Simulation summary

Formula & Case & Theory & Remark & Result \\
\hline
pristine Co(0001) & surface Co atom (bonded to H and 9 Co; level with the adsorbate-free surface's top heavy atom; one of 2 alike) beside reacted BuSH (split into C4H9S (on Co) and H (on Co)), coverage 1.19 per nm² & r²SCAN ΔSCF on r²SCAN+rVV10 geometries & its lab check passed, but had no case like this; other products may be lower; about the mean of a spin-split line & Co 2p3/2 chemical shift referenced to the substrate's own Co 2p3/2 line -0.07 eV; Co 2p3/2 BE shift from the substrate line (initial-state part only) -0.09 eV; final-state (screening) contribution to the Co 2p3/2 binding energy shift from the substrate line 0.02 eV \\
Si-terminated bare CoSi2(111) surface (outermost trilayer Si-Co-Si) & surface Co atom (bonded to 7 Si, and to 2 C of the adsorbate; 0.4 Å below the adsorbate-free surface's top heavy atom) beside intact adsorbed CpH, coverage 0.91 per nm² & RPBE ΔSCF on r²SCAN+rVV10 geometries & its lab check passed, but had no case like this & Co 2p3/2 chemical shift referenced to the substrate's own Co 2p3/2 line -0.10 eV \\